DFT results

According to DFT (PBEsol), a HfZrTi$_{2}$N$_{2}$(100) slab (Cmmm, #65) (7.0 Å film) has a WF of 3.63 eV.

Measurements on Te (A8, P3121) find a work function of 4.76 eV (photoelectric). At the DFT-LDA level, the (0001) surface of trigonal Te (P3121) (10.0 Å film) shows a WF of 4.54 eV.